Task: estimate the r2SCAN result for YMg$_2$Si$_2$ (I4/mmm, No. 139).
Answer: reflectivity (450 nm) 49 %, reflectivity (550 nm) 48 %, reflectivity (633 nm) 51 % and reflectivity (650 nm) 51 %